Computed values

Al<sub>2</sub>Ga<sub>3</sub>N<sub>2</sub>P<sub>3</sub> [Cm, No. 8] / rSCAN / theoretical ε(lowest unoccupied) − ε(highest occupied): 0.000 eV
HfO<sub>8</sub>Si<sub>2</sub>Sn [I-4m2, No. 119], V<sub>O</sub><sup>0</sup> center (2-fold site), 36-atom supercell / HSE06@PBE / theoretical ε(lowest unoccupied) − ε(highest occupied): 2.196 eV
Ge<sub>2</sub>N<sub>8</sub>Si<sub>3</sub>Sn [C2, No. 5], V<sub>Ge</sub><sup>0</sup> center, 28-atom supercell / r²SCAN0 / theoretical ε(lowest unoccupied) − ε(highest occupied): 2.814 eV / net μ<sub>spin</sub> per cell: 4 Bohr magnetons / maximum local spin moment: 0.600 Bohr magnetons
Mg<sub>2</sub>Pb<sub>4</sub>S<sub>5</sub>Se [P3m1, No. 156] / GGA-PBEsol / theoretical ε(lowest unoccupied) − ε(highest occupied): 0.158 eV
Ge<sub>4</sub>Si<sub>3</sub>Sn<sub>3</sub> [Cm, No. 8] / PBEsol+D3(BJ) / theoretical ε(lowest unoccupied) − ε(highest occupied): 0.000 eV
Bi2InSbS2Te4, Pb substituting for Bi (site 2 of 2) in a sheet, 1 in 4 / HSE / theoretical ε(lowest unoccupied) − ε(highest occupied): 0.000 eV
Sc7InN8 [C2/m], C substituting for N (site 1 of 3), 12.5% C / LDA (VWN) / theoretical ε(lowest unoccupied) − ε(highest occupied): 0.000 eV
CGe<sub>3</sub>Si [R3m, No. 160] / HSE (remark: doubtful: the step to a band edge, which was taken from another method's bands, may not hold here) / theoretical ε(lowest unoccupied) − ε(highest occupied): 0.000 eV
In2GaAlAs4 [R3m], Hg substituting for Ga, 1 in 4 / DFT-LDA / theoretical ε(lowest unoccupied) − ε(highest occupied): 0.000 eV
Si<sub>7</sub>Sn [R3m, No. 160], Bi<sub>Sn</sub> center, substituted fraction x = 1/4 / DFT-LDA / theoretical ε(lowest unoccupied) − ε(highest occupied): 0.000 eV
AsIn<sub>2</sub>P [R3m, No. 160] / GGA-PBE / theoretical ε(lowest unoccupied) − ε(highest occupied): 0.059 eV
GaAlO3 [Cm], P substituting for O (next to 1 Al and 2 Ga), 5.56% P / HSE06@PBE / theoretical ε(lowest unoccupied) − ε(highest occupied): 1.869 eV / net μ<sub>spin</sub> per cell: 1 Bohr magnetons / maximum local spin moment: 0.279 Bohr magnetons
FeSi-type CoSi, V<sub>Si</sub><sup>0</sup> center, 32-atom supercell / GGA-PBEsol (remark: doubtful: the moment doesn't fit the electron count, so bands are partly filled on this k-mesh) / theoretical ε(lowest unoccupied) − ε(highest occupied): 0.000 eV
Hg<sub>4</sub>S<sub>3</sub>Te [P-43m, No. 215] / LAK / theoretical ε(lowest unoccupied) − ε(highest occupied): 0.000 eV
AsNb<sub>2</sub>P [Cc, No. 9] / r²SCAN+rVV10 / theoretical ε(lowest unoccupied) − ε(highest occupied): 0.000 eV
zincblende GeSi, V<sub>Ge</sub><sup>0</sup> center, 32-atom supercell / GGA-PBE / theoretical ε(lowest unoccupied) − ε(highest occupied): 0.000 eV
CdO<sub>4</sub>Zn<sub>3</sub> [P3m1, No. 156] / GGA-PBE / theoretical ε(lowest unoccupied) − ε(highest occupied): 0.199 eV
NiRuSi<sub>2</sub> [Pmn2<sub>1</sub>, No. 31] / WC / theoretical ε(lowest unoccupied) − ε(highest occupied): 0.000 eV
AlAs<sub>4</sub>BGa<sub>2</sub> [P3m1, No. 156] / GGA-PBEsol / theoretical ε(lowest unoccupied) − ε(highest occupied): 0.000 eV
AsIn<sub>4</sub>N<sub>2</sub>P [I-42m, No. 121] / r²SCAN / theoretical ε(lowest unoccupied) − ε(highest occupied): 0.000 eV
BiSb3Se2Te4, neutral Se vacancy (next to 1 Bi and 5 Sb) in a sheet, 20-atom cell / HSEsol / theoretical ε(lowest unoccupied) − ε(highest occupied): 0.523 eV
As<sub>3</sub>Ga<sub>2</sub>In<sub>3</sub>P<sub>2</sub> [R3m, No. 160] / rev-vdW-DF2 / theoretical ε(lowest unoccupied) − ε(highest occupied): 0.000 eV
MnFe2Al [Immm], Pb substituting for Al, under +0.75% of biaxial strain in the (100) plane ({110} on the underlying cubic axes), 1 in 8 / GGA-PBEsol / theoretical ε(lowest unoccupied) − ε(highest occupied): 0.000 eV
Ga<sub>2</sub>NP [P-4m2, No. 115] / MS2 / theoretical ε(lowest unoccupied) − ε(highest occupied): 0.000 eV